the aqueous cleavage of the Ga-As bond of GaCl2(H2O)-AsH2 (a cluster model of GaAs) by HCl, 3 further explicit waters, etchant at 1 mol/L, its parts already together, a path on which the metal first binds the new group by ωB97M-V/SMD//B3LYP-D4 (remark: this method missed its lab check; includes the metal's uptake of water; the metal may hold too few waters) => ΔG of the second intermediate vs. separated reactants (bond intact, new ligand other than H2O on the metal, 25 °C) -4.0 kJ/mol